Computed values

* Al1 O1 Zr3 (space group Cmcm): r2SCAN, for the best-conducting or the mean polarisation (remark: above a zero of ε1 at 1.47 eV that is too damped to count) first plasmon energy Ep (best-conducting or mean polarisation) 16.24 eV
* Mg1 Th1 (space group P4/nmm): r2SCAN, for the best-conducting or the mean polarisation first plasmon energy Ep (best-conducting or mean polarisation) 12.15 eV
* S1 Tl1 Zr3 (space group Cmcm): r2SCAN, for the best-conducting or the mean polarisation (remark: above a zero of ε1 at 1.19 eV that is too damped to count) first plasmon energy Ep (best-conducting or mean polarisation) 16.80 eV
* rhombohedral Cu₉S₅: r2SCAN+rVV10, for the best-conducting or the mean polarisation first plasmon energy Ep (best-conducting or mean polarisation) 1.07 eV
* S1 Zr3 (space group Cmcm): r2SCAN, for the best-conducting or the mean polarisation (remark: above a zero of ε1 at 0.38 eV that is too damped to count) first plasmon energy Ep (best-conducting or mean polarisation) 7.79 eV
* Al1 N4 Zr6 (space group Cmcm): r2SCAN+rVV10, for the best-conducting or the mean polarisation (remark: above a zero of ε1 at 0.83 eV that is too damped to count) first plasmon energy Ep (best-conducting or mean polarisation) 15.58 eV
* InSb2Te4 (space group R-3m), wavelength: 350, thickness: 10: r2SCAN+rVV10, for the best-conducting or the mean polarisation (remark: above a zero of ε1 at 0.41 eV that is too damped to count) first plasmon energy Ep (best-conducting or mean polarisation) 15.70 eV
* Al1 Fe2 Mo1 (space group Fm3̄m), wavelength: 633, thickness: 10: r2SCAN, for the best-conducting or the mean polarisation (remark: above a zero of ε1 at 1.24 eV that is too damped to count) first plasmon energy Ep (best-conducting or mean polarisation) 20.89 eV
* As2 Hg1 Sn2 (space group R3̄m): r2SCAN+rVV10, for the best-conducting or the mean polarisation (remark: above a zero of ε1 at 1.38 eV that is too damped to count) first plasmon energy Ep (best-conducting or mean polarisation) 13.86 eV
* SmCdGa (space group P-62m): r2SCAN, for the best-conducting or the mean polarisation (remark: above a zero of ε1 at 0.27 eV that is too damped to count) first plasmon energy Ep (best-conducting or mean polarisation) 12.23 eV
* CoPt2Al4 (space group R-3m): r2SCAN, for the best-conducting or the mean polarisation (remark: above a zero of ε1 at 3.04 eV that is too damped to count) first plasmon energy Ep (best-conducting or mean polarisation) 19.04 eV
* Fe3Al2B2 (space group Cmmm): r2SCAN, for the best-conducting or the mean polarisation (remark: above a zero of ε1 at 1.66 eV that is too damped to count) first plasmon energy Ep (best-conducting or mean polarisation) 22.07 eV
* C4 Sc5 Ta1 (space group C2/m): r2SCAN, for the best-conducting or the mean polarisation (remark: above a zero of ε1 at 0.55 eV that is too damped to count) first plasmon energy Ep (best-conducting or mean polarisation) 15.70 eV
* Ca3 Mg2 Ni13 (space group R3̄m): r2SCAN+rVV10, for the best-conducting or the mean polarisation first plasmon energy Ep (best-conducting or mean polarisation) 9.16 eV
* CrB-type LaGa (space group Cmcm): r2SCAN, for the best-conducting or the mean polarisation (remark: above a zero of ε1 at 0.31 eV that is too damped to count) first plasmon energy Ep (best-conducting or mean polarisation) 12.33 eV
* N5 Sc4 Ti1 (space group I4/m), wavelength: 555, thickness: 200: PBEsol, for the best-conducting or the mean polarisation first plasmon energy Ep (best-conducting or mean polarisation) 1.38 eV
* Pr3InO (space group Pm-3m): r2SCAN+rVV10, for the best-conducting or the mean polarisation (remark: above a zero of ε1 at 0.86 eV that is too damped to count) first plasmon energy Ep (best-conducting or mean polarisation) 8.09 eV
* ordered Mg₁.₅Zn₀.₅Ag₃ (space group P4mm): r2SCAN, for the best-conducting or the mean polarisation first plasmon energy Ep (best-conducting or mean polarisation) 7.50 eV
* Ge1 Ir1 Nb1 (space group Pnma): r2SCAN, for the best-conducting or the mean polarisation (remark: above a zero of ε1 at 0.19 eV that is too damped to count) first plasmon energy Ep (best-conducting or mean polarisation) 22.43 eV
* Al1 C4 Ti3 (space group Pm3̄m): r2SCAN, for the best-conducting or the mean polarisation (remark: above a zero of ε1 at 1.57 eV that is too damped to count) first plasmon energy Ep (best-conducting or mean polarisation) 7.73 eV
* Ga3 Te1 (space group R3̄m): r2SCAN+rVV10, for the best-conducting or the mean polarisation first plasmon energy Ep (best-conducting or mean polarisation) 14.68 eV
* MnFe2Ge3 (space group Cmmm): r2SCAN, for the best-conducting or the mean polarisation (remark: above a zero of ε1 at 0.83 eV that is too damped to count) first plasmon energy Ep (best-conducting or mean polarisation) 18.77 eV
* As2 Ga2 Te5 (space group P3̄m1): r2SCAN, for the best-conducting or the mean polarisation (remark: above a zero of ε1 at 0.70 eV that is too damped to count) first plasmon energy Ep (best-conducting or mean polarisation) 17.29 eV
* Sb3 Si1 Zr2 (space group P2₁/m): r2SCAN, for the best-conducting or the mean polarisation (remark: above a zero of ε1 at 0.73 eV that is too damped to count) first plasmon energy Ep (best-conducting or mean polarisation) 16.94 eV